At the r2SCAN on HSE06 geometries level, a complex of a vacancy on the hafnium sublattice and a phosphorus-on-silicon substitution in hafnon (HfSiO4) (charge 0, spin 1/2, about C1 symmetry, nucleus: O with 1 Si at 1.63 Å and 2 Hf at 2.10 to 2.33 Å, 2.76 Å from the atom with the most spin) (remark: this charge is never the stable one) shows a local spin population from Voronoi analysis of 0.039 electrons.
At the DD-PBE0 on HSE06 geometries level, Ru on Ti's site in rutile TiO2 (P42/mnm) (charge 0, spin 1, about D2h symmetry, nucleus: Ti with 6 O at 1.91 to 1.99 Å, 3.59 Å from the atom with the most spin, mean of 4 alike) shows a local spin population from Voronoi analysis of 0.012 electrons.
According to r2SCAN on HSE06 geometries, a complex of a vacancy on the gallium sublattice and a sulfur-on-arsenic substitution in ZB GaAs (charge -1, spin 1/2, about Cs symmetry, nucleus: As with 4 Ga at 2.45 to 2.47 Å, 4.16 Å from the atom with the most spin, mean of 2 alike) has a local spin population from Voronoi analysis of 0.026 electrons.
According to DD-PBE0 on HSE06 geometries, an iridium-on-aluminum substitution in wurtzite AlN (P6_3mc) (charge -1, spin 3/2, about C3v symmetry, nucleus: Ir with 4 N at 2.10 to 2.14 Å, part of the defect and with the most spin) has a local spin population from Voronoi analysis of 1.942 electrons.
According to r2SCAN on HSE06 geometries, a complex of a fluorine-on-oxygen substitution and a carbon-on-oxygen substitution in corundum (Al2O3) (charge +1, spin 1, about C1 symmetry, nucleus: F with 2 Al at 1.87 to 1.97 Å, part of the defect, 2.74 Å from the atom with the most spin) (remark: the ground state is unsure) has a local spin population from Voronoi analysis of 0.002 electrons.
According to DD-PBE0 on HSE06 geometries, Sn on Mg's site in MgO (Fm-3m) (charge +1, spin 1/2, about Oh symmetry, nucleus: Sn with 6 O at 2.18 Å, part of the defect and with the most spin) (remark: this charge is never the stable one) has a local spin population from Voronoi analysis of 0.340 electrons.
According to DD-PBE0 on HSE06 geometries, a complex of a native carbon interstitial and a magnesium-on-silicon substitution in 4H-SiC (4H polytype, charge +1, spin 1/2, on the quasi-cubic site of Si, about Cs symmetry, nucleus: Si with 4 C at 1.87 to 1.95 Å, 3.04 Å from the atom with the most spin, mean of 2 alike) has a local spin population from Voronoi analysis of 0.016 electrons.
At the r2SCAN on HSE06 geometries level, a complex of a tantalum-on-hafnium substitution and a lutetium-on-hafnium substitution in monoclinic HfO2 (P2_1/c) (charge +1, spin 1/2, about C1 symmetry, nucleus: Hf with 7 O at 2.03 to 2.29 Å, 2.14 Å from the atom with the most spin) shows a local spin population from Voronoi analysis of -0.014 electrons.
At the HSE level, a complex of interstitial hydrogen and a lanthanum-on-hafnium substitution in HfZrO4 (Pc) (polar orthorhombic phase, Hf and Zr in alternate (001) planes, charge +1, spin 1/2, about C1 symmetry, nucleus: Hf with 7 O at 2.03 to 2.25 Å, 2.09 Å from the atom with the most spin) (remark: a lower, rearranged state exists) shows a local spin population from Voronoi analysis of -0.013 electrons, an atomic s spin population ρ_s (PAW sphere) of -0.001 electrons and an integrated d spin density inside the atomic PAW sphere of -0.012 electrons.
According to PBEsol on HSE06 geometries, a technetium-on-silicon substitution in β-Si3N4 (charge -2, spin 1/2, about C1 symmetry, nucleus: Si with 4 N at 1.65 to 1.76 Å, 3.03 Å from the atom with the most spin) has a local spin population from Voronoi analysis of 0.017 electrons.
According to DD-PBE0 on HSE06 geometries, Sb on Si's site next to Se on Si's site in diamond cubic Si (Fd-3m) (charge 0, spin 1/2, about C3v symmetry, nucleus: Si with 4 Si at 2.36 Å, 4.46 Å from the atom with the most spin, mean of 3 alike) (remark: probably depends on the cell's size) has a local spin population from Voronoi analysis of 0.002 electrons.